Compound & Symmetry & Case & Method & Remark & Result \\
\hline
Ta3AlC2 & P63/mmc & - & DFT-r2SCAN & - & density of states within about 0.4 eV of the Fermi level 0.183 states/eV per atom \\
rock-salt TaC & Fm-3m & neutral Ta vacancy, 32-atom cell & DFT-PBE & - & density of states within about 0.4 eV of the Fermi level 0.318 states/eV per atom \\
Ti$_{4}$CN & #22 & - & AM05 & doubtful: it includes the strain energy of another functional's geometry & energy of mixing from Ti2N and Ti2C in the I41/amd structure -8.178 meV/atom \\
Pb2ZrTiO6 & Pm & P substituting for O (next to 1 Zr), 1 in 18 & SevenNet-l3i5 (machine-learned potential) & - & substitution energy 3.86 eV \\
HfZrTiSe6 & R3 & - & rev-vdW-DF2 & doubtful & density of states within about 0.2 eV of the Fermi level 0.109 states/eV per atom \\
(001)-oriented rutile vanadium dioxide surface & - & thickness t = 5.6 Å & DFT-PBEsol & - & density of states within about 0.2 eV of the Fermi level 0.488 states/eV per atom; spin polarisation near the Fermi level 93.02 %; largest spin moment on one atom 1.095 μB \\
SnVSe$_{4}$ & #10 & sheet, 1 ML & DFT-PBE & doubtful & largest spin moment on one atom 1.210 μB \\
CdPtY & #107 & - & DFT-PBEsol & - & volume 20.4 Å³/atom \\
(100)-oriented Ag$_{2}$Y$_{3}$ surface & #127 & thickness t = 12.5 Å & DFT-PBE & - & calculated band gap 0.00 eV \\
CuHFCl & #160 & sheet, N = 2 layers & DFT-HSE06 & doubtful: the step to a band edge, which was taken from another method's bands, may not hold here & work function 10.15 eV \\
In2GaAl2As5 & Cm & neutral As vacancy (next to 3 Ga and 1 In), 30-atom cell & DFT-PBEsol & doubtful & net spin moment of the cell 0.004 μB; largest spin moment on one atom 0.000 μB \\
stannite copper cadmium tin selenide & #121 & Cd$_{Sn}$[0] center, 32-atom supercell, referenced to the pure elements & DFT-PBE & doubtful: it includes the strain energy of another functional's geometry & defect formation energy 0.03 eV \\